Simulation summary

Calculations on [Zn(CH₂N₅)(OH)(H₂O)₃] dissolved in water (distorted trigonal bipyramidal, singlet, ligand bound by 1 ring N; ligand, in any protonation state: 5-aminotetrazolate) with ωB97M-V/SMD//B3LYP-D4 with no outer waters yield a Wiberg bond index between Zn and the ring N of the ligand of 0.19, a Zn–OH Wiberg bond index of 0.26, a lowest Zn–OH2 Wiberg bond index of 0.07 and a max. WBI(Zn–OH2) of 0.10.